First-principles data

LDA run on cubic Hf3PbO4H6 in Fm-3m, at 12 GPa finished: calculated lowest direct bandgap = 1.569 eV
GW (G0W0@PBE) run on tetragonal ordered Sn0.5Si0.5O2 in I-4 finished: calculated lowest direct bandgap = 6.233 eV
GW (G0W0@PBE) run on RuFe3Si4 in R3, -0.5% biaxial strain in the (0001) plane (remark: doubtful: the gap is so narrow that the bands may be crossed or inverted) finished: calculated lowest direct bandgap = 0.139 eV
GGA-PBE run on rhombohedral SnSi6C7 in R3m, +3% uniaxial strain along [11-20] finished: calculated lowest direct bandgap = 2.343 eV